Simulation summary

Compound, Symmetry, Case, Theory, Result
CaPdAg, Imma, -, LAK, electronic density of states near the Fermi level (within about 0.4 eV) 0.332 states/eV per atom
Ca₂Cu₄PtGe₃, C222, -, BEEF-vdW, electronic density of states near the Fermi level (within about 0.4 eV) 0.413 states/eV per atom
(010)-oriented InAlBP₃ surface, Imm2, thickness t = 3.7 Å, DFT (PBEsol), specific surface energy 0.6 J/m²
CsGeBrI2, P1, -, hybrid DFT (HSE06), calculated largest energy gap near the Fermi level 0.843 eV; calculated E_LUMO − E_HOMO 0.843 eV
HgAlGaSe2, C2/m, -, DFT (r2SCAN), calculated energy gap 1.8 eV
SiSn, I213, "(001) surface, 10.7 Å film, hydrogen-capped", r²SCAN+SOC, electron work function 4.3 eV
InGa₃P₃As, Amm2, "P_In⁰ defect, 32 atoms per supercell", revPBE0, calculated E_LUMO − E_HOMO 1.006 eV
ScBiGa4Al2N8, Pm, -, MACE-MPA-0 (machine-learned potential), ΔHf -0.7 eV per atom